Simulation summary

| Compound | Symmetry | System | Functional | Remark | Result |
|---|---|---|---|---|---|
| Ba2AgAuO4 | C2/m | on the lattice of Sr2AgAuO4 | MS0 | - | calculated energy band gap 1.6 eV |
| VRuSi | I4mm | on the lattice of MoRuSi | HISS | - | density of states within about 0.2 eV of the Fermi energy 0.545 states/eV per atom; mean Fermi velocity ⟨v_F⟩ 4.118 10⁵ m/s |
| Si2S3O | C2 | - | WC | - | calculated direct gap E_g,dir 3.301 eV |
| Ca3SbIBr2 | P4/mmm | - | rMS-RPBEl | - | V/N 36 Å^3/atom |
| NbPt2S6 | C2/m | - | r²SCAN | doubtful: it includes the strain energy of another functional's geometry | E_f -0.6 eV atom⁻¹ |
| TiIrCoAl | F-43m | at 8 GPa | MS-PBEl | - | V/N 13 Å^3/atom |
| AlBN2 | Pmn2_1 | at 8 GPa | PBEsol | - | lowest optical phonon frequency at Γ (imaginary shown as negative) 280.3 cm^-1; orientation-averaged phonon thermal conductivity at 300 K 103.6 W/(m K); isotopically pure lattice thermal conductivity κ_pure at 300 K, averaged over x, y and z 106.2 W/(m K) |
| Ag2CdSiSe4 | Pmn2_1 | - | r²SCAN | - | V/N 26 Å^3/atom |